| Crystal | Symmetry | System | Theory | Result |
|---|---|---|---|---|
| Ca2CuGe2 | C2/m | (010) slab, 4.3 Å film | GGA-PBEsol | mean NN distance 2.597 Å; extent of the slab's atomic coordinates along the surface normal 2.675 Å; shortest interatomic contact 2.422 Å |
| Y2ScNiCu2Al3 | Amm2 | - | r²SCAN | D(E) averaged from about 0.4 eV below to about 0.4 eV above E_F 0.674 states/eV per atom |